Within HSE06, a vacancy on the Al sublattice (VAl) in θ-Al₂O₃ (Al site in a shell of 4 O, mean radius 1.77 Å, charge states -1 and -2 with net moments of 2 μB and 1 μB respectively, the -1 state being metastable) is found to have a (-/2-) CTL above the VBM of 1.56 eV and a (-/2-) CTL below the CBM of 5.01 eV.
Within ωB97M-V/C-PCM//B3LYP-D4, the aqueous cleavage of the Si-O bond of Si(CH2OH)(OH)2-OSiH3 (a cluster model of a low-k film or a silane's monolayer) by F⁻ (3 further explicit waters, etchant at 1 mol/L, associative path) (remark: this method missed its lab check; the change with temperature is unreliable) is found to have a lg(k/s⁻¹) per bond from Eyring theory at 80 °C and c(etchant) = 1 mol/L of 3.5.
Nb substituting for one Ir atom at a depth of 0.6 Å in Si-terminated IrSi(011) (axis convention b < a < c) was studied in rev-vdW-DF2 (remark: this method missed its lab check on pure metals), where its substitution energy of Nb for Ir relative to bulk Nb and bulk Ir equals 1.04 eV and its ΔE_seg (this site minus the equivalent site at 3.5 Å depth) equals 0.37 eV.
Within optB88-vdW on rev-vdW-DF2 geometries, an ordered monolayer of the carboxylic acid C13H23F3O2 (R-COOH → RCOO* + ½ H2, R = 12,12,12-trifluorododecyl) on bare Al(111) (4.15 molecules per nm², 2 per cell) (remark: not checked against measurements; noisy by about 0.05 eV) is found to have a surface work function prior to functionalisation of 4.21 eV.
Within r²SCAN, an O atom (bonded to 2 Ga and 1 Zn; 2.55 Å from the defect) at an O vacancy (charge 0; the missing O was bonded to 2 Ga and 1 Zn; nearest metals Ga at 1.2 Å, Ga at 1.6 Å, Zn at 2.5 Å, Ga at 3.1 Å and Ga at 3.3 Å) in amorphous gallium-zinc oxide (5:1 Ga:Zn) (remark: such values missed their lab check; a learned potential made the glass) is found to have an oxygen-17 quadrupolar coupling C_Q of 4.94 MHz and an EFG asymmetry parameter η of 0.35.
Within r²SCAN, Pt incorporated on the Rh sublattice (PtRh) in RhSi (Pnma, #62) (chemical potentials bounded by the elemental phases or spontaneous vacancy formation, competing compounds not considered) (remark: not checked against measurements) is found to have a Pt impurity formation energy in the Rh-rich limit, referenced to bulk Pt of 0.15 eV and a Pt impurity formation energy in the Si-rich limit, referenced to bulk Pt of -1.55 eV.
La incorporated on the Ti sublattice (LaTi) in Ti₂AlN (P6₃/mmc, #194) was studied in optB86b-vdW on r2SCAN geometries (remark: not checked against measurements), where its dissolution energy of La with elemental bulk La and Ti as reference states equals 3.45 eV.
the reaction SiH4* → SiH3* + H* on Si-terminated NiSi2(111) precovered with 5.2 CH2CHCH2 per nm² (1.15 nm² cell) was studied in harmonic transition-state theory on RPBE//rev-vdW-DF2 (remark: the surface itself rearranges; the layer has a lower arrangement that the search missed; the search may have missed a lower arrangement of the layer; the reactant is unbound in this method, so this means little), where its log10 of the rate constant of the forward reaction in s⁻¹ at 200 °C equals -9.6, its log10 of the rate constant of the forward reaction in s⁻¹ at 300 °C equals -6.2 and its log10 of the rate constant of the forward reaction in s⁻¹ at 400 °C equals -3.7.
A substrate-free layer, 0.83 nm thick, parallel to the (10-10) plane of Al₃Ir (P6₃/mmc, #194) (thickness 7 atomic layers, two Al-terminated surfaces, T = 300 K, I ∥ [1-210], resolved by atomic-sphere weights) was studied in r²SCAN, where its fraction of the ballistic conductance carried by layer 1 from the top (Al) equals 8.1 %, its relative contribution of atomic layer 2 from the top (aluminum and iridium) to the ballistic conductance equals 19.7 %, its relative contribution of atomic layer 3 from the top (aluminum and iridium) to the ballistic conductance equals 20.2 %, its fraction of the ballistic conductance carried by layer 4 from the top (Al) equals 3.9 %, its relative contribution of atomic layer 5 from the top (aluminum and iridium) to the ballistic conductance equals 20.3 % and its relative contribution of atomic layer 6 from the top (aluminum and iridium) to the ballistic conductance equals 19.8 %.
CH3N(CH)CH2CH2N(CH3)CH3 adsorbed on Al-terminated Ni2Al3(10-11) was studied in optB88-vdW//rev-vdW-DF2 (remark: the same calculation in rev-vdW-DF2 missed its lab check), where its formation energy taking CH₄(g), NH₃(g) and H₂(g) as reference states equals 4.36 eV.
Within rev-vdW-DF2, the dissociation of adsorbed (CH₃)₂NNH₂ into adsorbed CH₃N(CH₂)NH₂ and H on F-precovered Ru(0001) (11.8 F atoms per nm²) (periodic surface cell of 1.02 square nanometres) (remark: the barrier may be too high, as the path starts above the reactants' lowest state) is found to have a C-H separation at the saddle point for the dissociating bond of 1.55 Å, a ν_imag of the transition state (magnitude, slab frozen) of 812 1/cm, a transition-state net Bader charge of the adsorbate of 0.45 e and a ZPE difference between transition state and initial state of -0.11 eV.
Within HISS, P incorporated on the Al sublattice (PAl) in AlN (net spin moment: 1 μB for charge +1, 0 μB for charge 0, metastable defect configuration for charge +1) (remark: one charge is never the lowest (negative U); such values missed their lab check) is found to have an emission FWHM at 0 K for electron capture in charge state +1 of 0.70 eV and an emission linewidth at 0 K for hole capture by the 0 charge state of 0.60 eV.
A Zn atom (with a share of the trapped electrons; neighbours O at 1.95, 1.99 and 2.08 Å; nearest metal Zn at 2.48 Å; 1.68 Å from the defect) at an O vacancy (charge 0; the missing O was bonded to 4 Zn; nearest metals Zn at 1.6 Å, Zn at 1.7 Å, Zn at 1.8 Å, Zn at 2.4 Å and Zn at 3.4 Å) in amorphous In-Zn oxide (In:Zn = 1:2) was studied in r²SCAN (remark: not checked against measurements; a learned potential made the glass; with the core hole its sign may differ), where its Zn 1s binding energy shift in the initial-state approximation, relative to the Zn mean in the pristine film equals 0.67 eV and its defect-induced initial-state shift in the Zn 1s binding energy of the same atom equals 0.55 eV.
One impact of a neutral 25 eV Ar atom on silicon (111) terminated atop every surface silicon atom by hydrogen, with 5.2 hydrogen per nm² exchanged for bromine (incident along the surface normal, on a trajectory passing 0.73 Å from the Br atom 2.2 Å above the top and 0.72 Å from the Si atom at the top, substrate at 0 K, depth measured down from the topmost host atom, negative above it) was studied in r2SCAN molecular dynamics (remark: one trajectory, not a mean), where its projectile nearest-neighbour distance after 39.4 fs equals 2.53 Å, its projectile nearest-neighbour distance after 49.8 fs equals 2.20 Å, its projectile nearest-neighbour distance after 62.9 fs equals 2.29 Å, its projectile nearest-neighbour distance after 76.1 fs equals 2.92 Å, its projectile nearest-neighbour distance after 87.1 fs equals 3.54 Å and its projectile nearest-neighbour distance after 98.1 fs equals 4.16 Å.
Within PBE0-D3(BJ)/SMD//B3LYP-D4, HF attack on a SiF₃-OSiH₃ cluster representing SiO₂ with Si–O bond rupture in aqueous medium (2 added explicit waters, c(etchant) = 1 mol/L, along the associative path) (remark: this method missed its lab check) is found to have a ΔG of the reactant complex vs. separated reactants (25 °C) of 26.0 kJ/mol, a Gibbs free energy of the first transition state (Si-F bond formation and H transfer) relative to the separated reactants at 25 °C of 32.6 kJ/mol, a ΔG(INT1, adduct) at 25 °C relative to separated reactants of 14.7 kJ/mol, a relative Gibbs energy of TS2 (Si-O formation and H transfer, 25 °C, separated reactants = 0) of 53.2 kJ/mol, a G(INT2, adduct) − G(separated reactants) at 25 °C of 17.3 kJ/mol and a Gibbs free energy of TS3 (Si-O bond cleavage) relative to the separated reactants at 25 °C of 40.3 kJ/mol.
Within rev-vdW-DF2, interstitial S in the subsurface of Si/Ti-terminated TiSi(210) (axes b < c < a, 1.0 S atoms/nm², most stable site 2.15 to 4.3 Å deep) (remark: metastable, as a structure with a displaced host atom lies over 1 eV lower) is found to have a maximum relaxation distance of any host atom of 0.43 Å and an elastic energy of the host crystal of 1.50 eV.